{"compound": "triclinic Fe₃Zn₂", "space_group": "P1̄, no. 2", "method": "DFT (r2SCAN)", "net moment [μB per atom]": 1.56}
{"compound": "monoclinic Sc₅Ga₃", "space_group": "C2/m, no. 12", "method": "DFT (r2SCAN)", "remark": "the magnetic order is undecided", "net moment [μB per atom]": 0.04}
{"compound": "tetragonal Be₈GaSn₇As₁₆", "space_group": "I4̄, no. 82", "method": "r2SCANh", "net moment [μB per atom]": 0.00}
{"compound": "orthorhombic scandium digermanide", "space_group": "Cmcm, no. 63", "method": "DFT (r2SCAN)", "net moment [μB per atom]": 0.00}
{"compound": "Fe12Rh", "space_group": "R-3", "method": "DFT (r2SCAN)", "net moment [μB per atom]": 2.57}
{"compound": "CoRuAl2", "space_group": "P4/mmm", "method": "DFT (r2SCAN)", "remark": "the magnetic order is undecided", "net moment [μB per atom]": 0.00}
{"compound": "triclinic Pm₁₅BiSe₈O₄₈", "space_group": "P1, no. 1", "method": "DFT (r2SCAN)", "remark": "4f moments left out", "net moment [μB per atom]": 0.00}
{"compound": "rhombohedral Co₄In₃Sn", "space_group": "R3̄m, no. 166", "method": "DFT (r2SCAN)", "net moment [μB per atom]": 0.41}
{"compound": "CuAl7Ti8N16", "space_group": "P-1", "method": "DFT (r2SCAN)", "net moment [μB per atom]": 0.00}
{"compound": "orthorhombic ReCd₁₁As₂₄", "space_group": "C222, no. 21", "method": "r2SCAN+rVV10", "net moment [μB per atom]": 0.08}
{"compound": "rhombohedral ScSbS₃", "space_group": "R3m, no. 160", "method": "r2SCAN+D4", "net moment [μB per atom]": 0.00}
{"compound": "LiNbO2", "space_group": "P63/mmc", "method": "r2SCAN+rVV10", "net moment [μB per atom]": 0.00}
{"compound": "zinc-blende gallium(III) nitride", "method": "DFT (r2SCAN)", "net moment [μB per atom]": 0.00}
{"compound": "Sr8Y3Cu8FeNb4O32", "space_group": "Imm2", "method": "r2SCAN+U", "remark": "the magnetic order is undecided", "net moment [μB per atom]": 0.09}
{"compound": "orthorhombic HfPt₂", "space_group": "Cmcm, no. 63", "method": "r2SCAN+rVV10", "net moment [μB per atom]": 0.00}
{"compound": "orthorhombic Y₃Pd₂Si₃", "space_group": "Cmcm, no. 63", "method": "DFT (r2SCAN)", "net moment [μB per atom]": 0.00}
{"compound": "LiCr(CO3)2", "space_group": "R-3", "method": "r2SCAN+U", "remark": "the magnetic order is undecided", "net moment [μB per atom]": 0.30}
{"compound": "hexagonal Cs₃Fe₂F₉", "space_group": "P6₃/mmc, no. 194", "method": "r2SCAN+U", "remark": "the magnetic order is undecided", "net moment [μB per atom]": 0.00}
{"compound": "orthorhombic Cu₂SiS₃", "space_group": "Imm2, no. 44", "method": "r2SCAN+rVV10", "net moment [μB per atom]": 0.00}
{"compound": "cubic Ag₂₄SbO₄(PO₄)₇", "space_group": "I23, no. 197", "method": "r2SCANh", "net moment [μB per atom]": 0.00}
{"compound": "tetragonal ordered ZnSe₀.₂₅S₀.₇₅", "space_group": "I4̄2m, no. 121", "method": "hybrid DFT (HSE06)", "net moment [μB per atom]": 0.00}
{"compound": "GSO (gadolinium oxyorthosilicate)", "method": "DFT (r2SCAN)", "remark": "the magnetic order is undecided", "net moment [μB per atom]": 0.00}
{"compound": "monoclinic Ca₂Co₃O₈", "space_group": "C2/m, no. 12", "method": "DFT (r2SCAN)", "remark": "the magnetic order is undecided", "net moment [μB per atom]": 0.23}
{"compound": "orthorhombic Al₂SnO₅", "space_group": "Cmcm, no. 63", "method": "r2SCAN0", "net moment [μB per atom]": 0.00}